rev-vdW-DF2 predicts that a sheet of Sn2SSe3 [P21/m] (1 layer) has a hole effective mass m$_{h}$* harmonically averaged over directions of 0.401 m_e. PBEsol gives the N$_{C}$ defect in Ba$_{2}$Ag$_{2}$CS [P-6m2] (on 1 of 4 sublattice sites) a substitution energy E$_{sub}$ of -2.15 eV. HSE06 gives the (110) surface of chalcopyrite CuInS2 [I-42d] (9.9 Å film) a calculated lowest direct bandgap of 1.608 eV. Measurements on bulk CuInS2 (chalcopyrite, I-42d) find a band gap of 1.5 eV (298 K). PBEsol gives the InVC$_{2}$(10-10) surface [P6$_{3}$mc] (5.9 Å thick film) an IP of 4.91 eV.